DFT results

Crystal & Space group & Case & Theory & Remark & a$_{iso}$(⁹¹Zr) [MHz] \\
\hline
monoclinic ZrO$_{2}$ & - & W$_\text{Zr}$ defect, charge -1, spin 3/2, about C1 symmetry, nucleus: Zr with 7 O at 2.05 to 2.27 Å, 3.18 Å from the atom with the most spin & DD-PBE0 on HSE06 geometries & hardly checked against measurements for such a metal; the isotropic part is numerically unsure by about 3 MHz; the isotropic part lacks core polarization & -3.85 \\
HfZrO$_{4}$ (hafnium zirconium oxide) & Pc & (N$_\text{O}$ + N$_\text{O}$) complex, polar orthorhombic phase, Hf and Zr in alternate (001) planes, charge -1, spin 1/2, on the O site with 2 Hf and 1 Zr at a mean 2.11 Å and the O site with 2 Hf and 2 Zr at a mean 2.19 Å, about C1 symmetry, nucleus: Zr with 5 O at 2.06 to 2.29 Å and 2 N at 2.09 to 2.21 Å, 2.21 Å from the atom with the most spin & r2SCAN on HSE06 geometries & this charge is never the stable one; the isotropic part is numerically unsure by about 3 MHz; the isotropic part lacks core polarization; in a test radical the isotropic part was over 25% off the all-electron value & 14.3 \\